Simulation summary

A neutral Sb vacancy (next to 3 Ga and 1 In) in CuPt-ordered InGaSb2 in R3m (28-atom cell) was studied in DFT-PBEsol, where its calculated maximum gap around the Fermi energy equals 0.231 eV and its calculated HOMO-LUMO energy gap ΔEHL equals 0.000 eV. Experimentally, undoped Ga0.5In0.5Sb (alloy, F-43m) has a band gap of 0.43 eV.
Within HSE06@PBE, the (010) surface of GaAl4P4As in Cm (3.9 Å film) is found to have a calculated min. direct gap of 3.003 eV.
Within rev-vdW-DF2, Zn replacing Tl in TlSbO2 in P4mm, no. 99 (with 12.5% zinc and -2.25% equibiaxial strain parallel to (001) in the ordered crystal's frame) is found to have a total spin magnetic moment of the cell of 0.999 μB and a maximum site-projected spin moment of 0.155 μB.
an ordered GaP0.5As0.5(11-20) slab in P3m1, no. 156 (7.9 Å thick film) was studied in HSE06@PBE, where its calculated min. direct gap equals 2.441 eV. Experiment gives GaP0.5As0.5 (alloy, F-43m) a smallest direct gap of 2.04 eV (polycrystal, 1e+17 carriers per cm³, 300 K, electroreflectance).
Within hybrid DFT (HSE06), neutral antisite Ga on the P sublattice in GaP in R-3m, no. 166 (28 atoms per supercell) is found to have a calculated maximum gap around the Fermi energy of 0.811 eV and a calculated HOMO-LUMO energy gap ΔEHL of 0.000 eV. As measured, undoped GaP (phase not stated) has a band gap of 2.34 eV (1.6 K, donor-acceptor pair luminescence).
BeZn2S2Se in Imm2, no. 44 was studied in DFT-PBEsol, where its ΔEf equals -0.8 eV/atom.
Within RPBE, a Ni3Sn-type Mg0.75Cd0.25(0001) slab (5.1 Å thick film) is found to have a γ_surf of 0.6 J m⁻².
Within DFT-PBEsol, an ordered Si0.5Ge0.25Sn0.25(11-20) slab in P3m1, no. 156 (8.2 Å film with H-terminated surfaces) is found to have a calculated min. direct gap of 1.785 eV.
PtPd3Ni2Si3 in Amm2, no. 38 was studied in SevenNet-l3i5 (machine-learned potential), where its cell volume per atom equals 13 Å³/atom.
Li replacing Hg (site 2 of 2) in defect chalcopyrite Hg2SnSe4 (10% Li-doped) was studied in DFT-PBE, where its cell parameter a equals 5.911 Å, its lattice parameter c equals 11.86 Å, its ⟨d⟩ from the doped site to its 4 NNs equals 2.619 Å and its relative change in volume per atom equals -1.560 %.
an ordered Mg0.25Zn0.75O(11-20) slab in P3m1, no. 156 (6.5 Å thick film) was studied in DFT (r2SCAN) (remark: doubtful: it includes the strain energy of another functional's geometry), where its γ_surf equals 1.3 J m⁻².
Within PET-OMAD-S (machine-learned potential), the (001) surface of AuSn2 in Pbca (11.8 Å film) is found to have a γ_surf of 0.6 J m⁻².
Ni8Ag2Cu2SnSb3 in I4/mmm, no. 139 was studied in PET-OMat-S (machine-learned potential), where its arithmetic mean of the Voigt and Reuss shear moduli equals 31.78 GPa, its E_Hill equals 88.42 GPa, its highest phonon frequency at q = 0 for the cell used in the calculation equals 230.5 cm⁻¹ and its isotropic Poisson ratio (VRH) equals 0.391.
Within HSE06@PBE, BiSb3Se4Te2 in Pm, no. 6 is found to have a calculated min. direct gap of 0.608 eV.
ScInAl2N4 in Pm, no. 6 was studied in DFT (r2SCAN), where its average electron effective mass equals 0.27 mₑ.
Within PBE+D3, Li4Ag2PbBi in R3m, no. 160 is found to have a DOS near EF (about ±0.2 eV) of 0.203 states/eV per atom.